Simulation summary

crystal	symmetry	theory	result
SrGeO3 (strontium germanate)	P-1, #2	r²SCAN	E_f -2.52 eV/atom
CaZnSiO4	Pnma	r²SCAN	total magnetic moment per atom 0.00 Bohr magnetons per atom
V2Bi24O41	C2, #5	r²SCAN	mean atomic volume 16.3 Å^3/atom
Hf2BaN3	P-3m1, #164	r²SCAN	shear modulus of elasticity 120 GPa; E-modulus 291 GPa